First-principles data

GeSn₃O₈ (No. 47); evGW@r2SCAN; calculated Eg (direct) 3.274 eV